{"compound": "Cu2Ga2SSe3", "space_group": "#1", "method": "r2SCAN", "hole mass (harmonic mean over directions) [m_e]": 0.278}
{"compound": "YAlCO", "space_group": "#166", "method": "MS0", "hole mass (harmonic mean over directions) [m_e]": 0.414}
{"compound": "alpha-cristobalite silicon(IV) oxide", "space_group": "#92", "system": "+2.25% shear strain between [001] and [100]", "method": "PBEsol", "hole mass (harmonic mean over directions) [m_e]": 1.813, "energy relative to the unstrained cell [meV/atom]": 1.660, "shear stress [GPa]": 1.607}
{"compound": "uranium difluoride dioxide", "space_group": "#166", "method": "rVV10", "hole mass (harmonic mean over directions) [m_e]": 4.793}
{"compound": "36H-carborundum", "system": "+4.5% shear strain between [0001] and [11-20]", "method": "r2SCAN", "remark": "doubtful: the result may have an error that comes from the set-up or the analysis", "hole mass (harmonic mean over directions) [m_e]": 1.057, "experimental value": "unstrained SiC (alpha, wurtzite, P63mc): hole mass = 1 m_e (300 K)"}
{"compound": "BaCaAg2Te2F2", "space_group": "#99", "method": "PBEsol", "hole mass (harmonic mean over directions) [m_e]": 0.410}
{"compound": "C4H4GaI3N2", "space_group": "#2", "system": "-3.6% biaxial strain in the (010) plane, other dimensions held", "method": "r²SCAN+D3(BJ)", "remark": "doubtful", "hole mass (harmonic mean over directions) [m_e]": 1.620}
{"compound": "CH3Br", "space_group": "Cmc21", "method": "HSE06+D3", "remark": "doubtful", "hole mass (harmonic mean over directions) [m_e]": 2.729}
{"compound": "C10H6I2N2O4", "space_group": "#2", "method": "mBEEF", "hole mass (harmonic mean over directions) [m_e]": 3.955}
{"compound": "CsMg3CdSb3", "space_group": "#25", "method": "r²SCAN+D3(BJ)", "hole mass (harmonic mean over directions) [m_e]": 0.344}
{"compound": "Tl2PdF3Br", "space_group": "#38", "method": "r2SCAN", "remark": "doubtful", "hole mass (harmonic mean over directions) [m_e]": 2.346}
{"compound": "C5H4N2O3S2", "space_group": "#2", "method": "r²SCAN+D3(BJ)", "remark": "doubtful: the cell isn't fully relaxed", "hole mass (harmonic mean over directions) [m_e]": 1.847}